Q: What does DFT-r2SCAN give for a Ga atom (with a share of the trapped electrons; neighbours O at 1.90, 1.92 and 1.93 Å; nearest metal Ga at 2.45 Å; 1.87 Å from the defect) at an O vacancy (charge 0; the missing O was bonded to 3 Ga; nearest metals Ga at 1.5 Å, Ga at 1.9 Å, Ga at 2.5 Å, Ga at 3.1 Å and Ga at 3.5 Å) in Ga-Zn-O in the amorphous phase (Ga:Zn at. ratio 5:1) (remark: such values missed their lab check; a learned potential made the glass)?
A: The ⁷¹Ga quadrupole coupling constant (C_Q) is -27.7 MHz and the η (EFG) is 0.81.